rhombohedral HfMgGe3O9 [#148] was studied in r2SCAN meta-GGA, where its shear modulus G equals 123 GPa and its E equals 311 GPa.

Within r2SCAN meta-GGA, the monoclinic MgLi4O3 (21-2) surface [#13] is found to have an adsorption energy of the undissociated H2 molecule with the r²SCAN meta-GGA of -0.06 eV.

Within r2SCAN meta-GGA, monoclinic Pt2PbSrO6 [#11] is found to have a calculated density of 9.16 g/cc, a signed distance to the hull of all other phases (positive above) of 85 meV atom⁻¹ and a cohesive energy per atom of 4.55 eV/atom.

The (010) surface of Sr3NiCu2 [Cmcm] (no spin) was studied in DFT (PBEsol), where its work function φ equals 2.28 eV.

Within r2SCAN meta-GGA, rhombohedral Al2Zn12Ni15As2 [#166] is found to have a calculated density of 8.02 g/cc, a signed distance to the hull of all other phases (positive above) of 36 meV atom⁻¹, a cohesive energy per atom of 3.52 eV/atom and a D(E_F) of 0.56 per eV per atom.

Within the study of doping limits (r2SCAN, against HSE06's band edges), tetragonal SnMg2SiP4 [#82] is found to have an n-type pinning energy below the CBM of 0.29 eV and a p-type pinning level E_pin − E_VBM of 0.76 eV.

the triclinic Ga18GdB5N24 (101) surface [#1] was studied in r2SCAN meta-GGA, where its E_surf equals 1.43 J/m².

Within r2SCAN meta-GGA, tetragonal Fe4NaGe2 [#136] is found to have a formation energy per atom of 0.06 eV/atom.

Within r2SCAN+rVV10, Ga11AlO18 [P3] is found to have a calculated band gap E_g of 3.79 eV.

Within r2SCAN+rVV10, the monoclinic ordered Sn0.1Ge0.9 (102) surface [#13] is found to have an E_surf of 1.15 J/m².

SrTcO3 [Pnma] was studied in r2SCAN meta-GGA, where its calculated band gap E_g equals 1.42 eV.

hexagonal ZrO [P-62m] was studied in r2SCAN meta-GGA, where its calculated density equals 6.92 g/cc, its cohesive energy per atom equals 7.17 eV/atom and its D(E_F) equals 0.023 per eV per atom.

triclinic ReBi4AgO10 [#2] was studied in HSE06 hybrid DFT, where its net spin moment equals 0.00 μB per atom.

high-pressure clinoenstatite (magnesium metasilicate) [#15] was studied in HSE06 hybrid DFT, where its formation energy per atom equals -2.92 eV/atom. As measured, MgSiO3 (enstatite, Pbca) has a formation enthalpy of -1545.6 kJ/mol (298.15 K).

monoclinic RuPdSbTe3 [#4] was studied in r2SCAN+rVV10, where its shear modulus G equals 53 GPa and its E equals 136 GPa.

Within r2SCAN meta-GGA, the hexagonal Co3Ta (20-21) surface [#194] is found to have an E_surf of 2.83 J/m².

Within r2SCAN meta-GGA, the triclinic Cs4Ga2NH4O2F7 (-121) surface [#1] (remark: perhaps lowered by a distortion) is found to have an E_surf of 0.20 J/m².

Ta4GaC2 [Cmcm] was studied in r2SCAN meta-GGA, where its average volume per atom equals 13.7 Å³ per atom.

Within HSE06 hybrid DFT, orthorhombic Li2Cs3GeAsP2 [#63] is found to have a calculated band gap E_g of 1.60 eV.

Within r2SCAN+rVV10, triclinic V2Ag4NaKO8 [#2] is found to have a DOS effective mass of electrons m_de of 1.54 m_e, a DOS effective mass m_d* for holes of 3.04 m_e, a closest approach in energy of the next band to the lowest conduction band in the vicinity of the CBM of 0.70 eV, a lightest principal electron mass of 0.84 m_e, an effective electron mass m_n* in the direction of largest mass of 2.47 m_e and an energy separation between the CBM and the opposite-spin conduction band edge of 0.00 eV.

Within r2SCAN+U, tetragonal Ti4MnSr3O12 [#137] is found to have a calculated density of 5.03 g/cc and a signed distance to the hull of all other phases (positive above) of 50 meV atom⁻¹.

Within HSEsol, cubic SnMg26Se27 [#225] is found to have a net spin moment of 0.00 μB per atom.

tetragonal GaZnSr2AsO3 [#129] was studied in HSE06 hybrid DFT, where its calculated smallest direct gap equals 0.95 eV and its calculated E_g^SOC equals 0.84 eV.

Within DD-RSH-CAM with spin-orbit coupling, trigonal Y2Ca2Te5 [#164] is found to have a calculated band gap E_g of 1.80 eV.

orthorhombic AlNa2F5 [#63] was studied in r2SCAN meta-GGA, where its formation energy per atom equals -3.44 eV/atom.

Within r2SCAN meta-GGA, the (100) surface of Lu2MgO4 [Fd-3m] (remark: may be polar) is found to have an E_surf of 1.78 J/m².

Within r2SCAN meta-GGA, La2Pd2Sn [P4/mbm] is found to have a calculated band gap E_g of 0.00 eV.

hexagonal InY4N3 [#194] was studied in r2SCAN meta-GGA, where its net spin moment equals 0.00 μB per atom.

Within HSEsol, Al5Si18C20PN4 [Pm] is found to have a formation energy per atom of -0.48 eV/atom.

LiCa7V4O12 [P3m1] was studied in HSE06 hybrid DFT, where its average volume per atom equals 12.0 Å³ per atom.

the triclinic Fe17O18 (01-1) surface [#2] was studied in r2SCAN+U+rVV10, where its E_surf equals 1.02 J/m².

Within r2SCAN+rVV10, tetragonal Sn2O2Br [#139] is found to have an average volume per atom of 18.2 Å³ per atom.